Calculated properties

With LAK ΔSCF on r²SCAN geometries, we obtain for an O atom (neighbours Ga at 1.84 Å (which has 4 O), Ga at 1.88 Å (3 O), In at 2.07 Å (5 O); 2.97 Å from the defect) at an O vacancy (charge 0; the missing O was bonded to 1 In, 1 Ga and 1 Zn; nearest metals Ga at 1.5 Å, Zn at 1.7 Å, In at 2.3 Å, Zn at 3.0 Å and Zn at 3.2 Å) in a-InGaZnO4 at a low density of 5.24 g/cm³ (remark: not checked against measurements; a learned potential made the glass; the structure isn't a minimum in HSE06) an O 1s core-level shift (CLS) from the mean O binding energy in the pristine film of 0.46 eV.